CsSrBi intermetallic (space group P4/nmm), (101)-oriented surface, 9.6 Å slab by DFT (PBEsol) → electron affinity 1.91 eV
pyrochlore scandium digermanate by r2SCAN meta-GGA → median energy of the optical transitions 8.696 eV
Ag2AuCu5 intermetallic (space group Cmmm) by DFT (PBEsol) → density of states within about 0.4 eV of the Fermi level 0.280 states/eV per atom, energy of mixing from Au3Cu5 and Ag3Cu5 in the Cmmm structure -0.407 meV/atom
hafnium cobalt boride Hf2Co6B (space group Fm-3m) by DFT (PBEsol) (remark: without LO-TO splitting) → highest zone-center phonon frequency 663 cm⁻¹